Computed values

Calculations on Vac_Nb⁰ in rhombohedral Ca4HfNb3N8 (space group R-3m) (32-atom supercell, referenced to the pure elements) with mBEEF (remark: doubtful: it includes the strain energy of another functional's geometry) yield a formation energy of 5.06 eV. Calculations on Ru_Al⁰ in hexagonal La6RuNi4Al3Sn (space group P-6m2) (30-atom supercell, referenced to the pure elements) with GGA-PBEsol yield a formation energy of 0.96 eV. With LDA, we obtain for an isolated sheet of Pb3CdSSe3 (remark: doubtful) an ionization potential of 4.94 eV. With r²SCAN, we obtain for tetragonal Hf2TiNi (110) (space group P4/mmm) (film thickness 4.4 Å) a work function of 3.89 eV.